GLLB-SC predicts that rocksaline MoMgN2 (ε_biax = +2% in the (0001) plane) has a calculated band gap of 0.69 eV.